With DFT-PBE, we obtain for ZrSiCSn [Pmm2] a volume of 18.7 Å³/atom.